Calculated properties

crystal & symmetry & method & heat of formation [eV per atom] \\
\hline
Zn$_{2}$PS$_{4}$ & I-42m, tetragonal & WC & -0.39 \\